First-principles data

crystal; symmetry; case; theory; remark; result; observed
cubic Al1 N4 Sc3; Pm3̄m; pressurized to 10 GPa; QSGW; -; calculated smallest direct gap 1.423 eV; -
Nb3Ge; Pm-3m; -; vdW-DF-C09; -; calculated E_gap 0.00 eV; Nb3Ge (A15, Pm-3n): band gap 0 eV (a metal, no gap)
cubic Au3 Cu1; Pm3̄m; shear strain of +1.2% between the [110] and [001] directions; EAM (force field); -; lowest zone-centre optic mode frequency (negative when imaginary) 82.46 cm-1; -
trigonal Cu3 Na1 O2; P3̄m1; -; HSE06 hybrid DFT; -; calculated E_gap 2.39 eV; -
orthorhombic K2 Pt1 Se2; Immm; shear strain of +0.75% between the [100] and [010] directions; HLE16; -; "average high-frequency dielectric constant 5.034; mean long-wavelength refractive index 2.244"; -
BaN6; P21/m; -; HSEsol+SOC; -; volume 15.7 Å3/atom; -
orthorhombic Mo1 O4 W1; Cmmm; -2.25% [001] uniaxial strain, lateral dimensions fixed; r2SCAN meta-GGA; doubtful; strain energy per atom 8.727 meV per atom; -
cubic C2 Ge1 Sc6 Si1; Fm3̄m; -; DFT (PBEsol); -; "longitudinal acoustic velocity (polycrystalline average) 7.808 km s⁻¹; aggregate shear-wave velocity VS 4.863 km s⁻¹; Debye temperature from elastic constants 621.7 K"; -